Computed values

Formula & Case & Method & Remark & Result \\
\hline
H-terminated Si(100)-(2×1) with one H per dimer atom & reaction Si-H* + MoO2Cl2 → Si-MoO2Cl* + HCl (ligand exchange on a hydrogen-ended surface), 1.18 nm² surface cell & HSE06-D3(BJ)//r2SCAN+rVV10 with a ωB97M-V cluster correction & not checked against measurements & forward reaction barrier from the adsorbed state 1.49 eV; TS energy vs. separated reactants 0.89 eV; activation energy of the reverse reaction starting from the adsorbed products 0.73 eV; energetic span δE, max(E$_j$ − E$_i$) with state j after state i, desorption included 1.49 eV \\
model SiOCH: methylated a-SiO$_2$, 2.8 Si-CH$_3$ nm⁻², 1.4 OH nm⁻² & reaction BuNH2 → C4H10N* + H* (by N-H scission, opening one of the surface's Si-O bonds; BuNH2 = butylamine), 1.45 nm² supercell & HSE06-D3(BJ)//r2SCAN+rVV10 & r2SCAN+rVV10 missed its lab check on barriers; a lower path may exist; one patch of a glass that a learned potential made; the slab may have a lower form & transition-state energy relative to the adsorbed state 1.63 eV; apparent activation energy relative to the separated reactants 0.51 eV \\